Calculated properties

DFT-PBEsol run on NiCoPd3Al (P-6m2, No. 187), cell parameters taken from NiAuPd3Al finished: density of states within about 0.2 eV of the Fermi level = 1.177 states/eV per atom, spin polarisation near the Fermi level = -67.82 %, largest spin moment on one atom = 2.036 μB
OFR2 run on ZrTi2Si2 (P4/mbm, No. 127) finished: density of states within about 0.2 eV of the Fermi level = 0.784 states/eV per atom
LAK run on ZrIrZn5 (P4/mmm, No. 123) finished: density of states within about 0.2 eV of the Fermi level = 0.263 states/eV per atom
PBEsol+SOC run on RhPt2Cu4Ni (I4/mmm, No. 139), biaxially strained by -1.5% in the (001) plane, cell otherwise fixed finished: density of states within about 0.2 eV of the Fermi level = 1.289 states/eV per atom
TPSS run on ZrTi2NiSi4 (Pm, No. 6), biaxially strained by -3.6% in the (001) plane finished: density of states within about 0.2 eV of the Fermi level = 0.566 states/eV per atom, energy relative to the unstrained cell = 23.18 meV/atom, mean in-plane stress, positive in tension = -5.896 GPa
r²SCAN+rVV10 run on BaNiO3 (barium nickelate) (Pm-3m, No. 221) finished: density of states within about 0.2 eV of the Fermi level = 0.942 states/eV per atom, spin polarisation near the Fermi level = -71.37 %, largest spin moment on one atom = 0.968 μB
DFT-PBEsol run on TiAgAl3 (P3m1, No. 156), under 15 GPa pressure finished: density of states within about 0.2 eV of the Fermi level = 0.576 states/eV per atom
DFT-PBEsol run on Ir2Ni4Al2C (P4/mmm, No. 123), cell parameters taken from Ir2Ni4In2C finished: density of states within about 0.2 eV of the Fermi level = 0.359 states/eV per atom
DFT (r2SCAN) run on Zr3Co2Ga3 (P-62m, No. 189) finished: density of states within about 0.2 eV of the Fermi level = 0.521 states/eV per atom
HSE12 run on Ti4CoHg3 (P4/mmm, No. 123), cell parameters taken from Ti4CoZn3 finished: density of states within about 0.2 eV of the Fermi level = 0.591 states/eV per atom
DFT (r2SCAN) run on HfZr2CoNi2Al3 (Amm2, No. 38), biaxially strained by +2% in the (001) plane finished: density of states within about 0.2 eV of the Fermi level = 0.648 states/eV per atom, energy relative to the unstrained cell = 8.892 meV/atom, mean in-plane stress, positive in tension = 4.420 GPa
optB88-vdW run on orthorhombic chromium monoboride, +3% [001]/[100] shear strain finished: density of states within about 0.2 eV of the Fermi level = 0.660 states/eV per atom, mean Fermi velocity = 3.404 10⁵ m/s
PBEsol+SOC run on Mn3ZnGe2 (P6/mmm, No. 191) finished: density of states within about 0.2 eV of the Fermi level = 0.997 states/eV per atom, largest spin moment on one atom = 1.659 μB, largest orbital moment on one atom, in size = 0.008 μB
PBEsol+SOC run on PdCuAuIn (Pmmm, No. 47) finished: density of states within about 0.2 eV of the Fermi level = 0.374 states/eV per atom
rMS-RPBEl run on Hf4Pt3Au (Pm) finished: density of states within about 0.2 eV of the Fermi level = 0.479 states/eV per atom
optB88-vdW run on La6FeCoSn2 (I4mm, No. 107), uniaxial strain ε = -3% along [100] finished: density of states within about 0.2 eV of the Fermi level = 0.663 states/eV per atom
DFT-PBEsol run on CeNi (Pm-3m) finished: density of states within about 0.2 eV of the Fermi level = 2.648 states/eV per atom, mean Fermi velocity = 1.866 10⁵ m/s, shear modulus (Hill average) = 4.40 GPa, Young's modulus (Hill average) = 12.98 GPa, energy relative to the Cmcm structure = 92.92 meV/atom, Poisson's ratio (Hill average) = 0.476
hybrid DFT (HSE06) run on Cu3Ag3Sn2In2 (Pm, No. 6) finished: density of states within about 0.2 eV of the Fermi level = 0.295 states/eV per atom
DFT-PBEsol run on GdAgGe (P6_3/mmc, No. 194), cell parameters taken from GdCuGe finished: density of states within about 0.2 eV of the Fermi level = 0.314 states/eV per atom, spin polarisation near the Fermi level = 61.16 %, largest spin moment on one atom = 6.808 μB
DFT (r2SCAN) run on Nb2SiC (P6_3/mmc, No. 194), biaxially strained by +2% in the (0001) plane finished: density of states within about 0.2 eV of the Fermi level = 0.315 states/eV per atom, energy relative to the unstrained cell = 8.869 meV/atom, mean in-plane stress, positive in tension = 5.243 GPa
DFT (r2SCAN) run on Ru6CoRh (Pm-3, No. 200) finished: density of states within about 0.2 eV of the Fermi level = 1.113 states/eV per atom, spin polarisation near the Fermi level = -10.78 %, largest spin moment on one atom = 1.778 μB
DFT-PBEsol run on CePtPO (P4/nmm, No. 129) finished: density of states within about 0.2 eV of the Fermi level = 1.231 states/eV per atom
DFT (LDA) run on CaSn2Bi2 (R-3m, No. 166), biaxially strained by -3% in the (10-10) plane finished: density of states within about 0.2 eV of the Fermi level = 0.091 states/eV per atom, energy relative to the unstrained cell = 12.96 meV/atom, mean in-plane stress, positive in tension = -2.344 GPa
AM05 run on RhAgRu6 (P2/m, No. 10) finished: density of states within about 0.2 eV of the Fermi level = 1.058 states/eV per atom